formula; space group; case; theory; remark; electron affinity [eV]; measured
orthorhombic RbFr4Br5(010) surface; #71; 10.9 Å slab; optPBE-vdW; -; 2.08; -
trigonal InB3N4(11-20) surface; #156; 6.9 Å slab; PBEsol; -; 4.70; -
monoclinic Sn4Ge4Se5Te3; #6; nanosheet, 1-layer; HSE06; doubtful; 3.50; -
trigonal Ge3SeTe2(11-20) surface; #156; 6.1 Å slab; PBEsol; -; 4.36; -
ordered GeS0.5Se0.5; -; neutral Se-site vacancy in a sheet, 32-atom supercell; LDA; -; 3.99; -
MgCu2Se2; R-3m; (11-20) surface, 3.9 Å film; r2SCAN; -; 3.37; -
monoclinic VCsCl6(010) surface; #12; 6.9 Å slab; r2SCAN; -; 6.23; -
rhombohedral YSiO(11-20) surface; #166; 3.8 Å slab; PBEsol; -; 3.35; -
tetragonal Al2CaTe4(100) surface; #125; 4.0 Å slab; PBEsol; -; 3.47; -
monoclinic TaSrF7(010) surface; #11; 3.6 Å slab; r2SCAN+rVV10+SOC; -; 2.68; -
wolframite-type NbScO4(010) surface; #13; 5.7 Å slab; HSE06; -; 3.26; -
orthorhombic AlInS3; #36; nanosheet, 1-layer; r2SCAN+D3(BJ); -; 4.42; -
rhombohedral ZrSnBr6(11-20) surface; #148; 10.2 Å slab; HISS; -; 4.34; -
SnZrS4; -; nanosheet; r2SCAN+D3(BJ)-ATM; -; 5.29; -
SrAu2SnS4; I222; (010) surface, 11.4 Å film; PBEsol+D3; -; 3.93; -
rhombohedral PtMn3S8; #166; nanosheet, 2 ML; r2SCAN+rVV10; -; 5.58; -
monoclinic AuKCl2(100) surface; #12; 12.2 Å slab; HISS; -; 2.07; -
AlBN2; Pc; (010) surface, 16.9 Å film; r2SCAN; -; 1.75; -
tetragonal PdRb2I6(101) surface; #87; 6.3 Å slab; r2SCAN; -; 5.18; -
α-PbO2-type SnO2(110) surface; #60; 7.3 Å slab; BEEF-vdW; -; 6.00; SnO2 (rutile, P42/mnm): electron affinity = 4.5 eV (approximate, from conduction band minimum versus vacuum)
tetragonal Li6S2Se(101) surface; #139; 7.9 Å slab; HSE06; -; 1.42; -
monoclinic ZnBaP(110) surface; #12; 11.7 Å slab; PBEsol; -; 2.48; -
orthorhombic BiSbSe3; #31; nanosheet, 2 ML; HSE06+D3(BJ); -; 4.30; -
orthorhombic Al2GaAs3(100) surface; #31; 8.0 Å slab; PBEsol; -; 4.26; -